LiSrIn₃P₄ (lithium strontium indium phosphide) (#215)
functional: DFT (PBEsol)
E_form: -0.39 eV per atom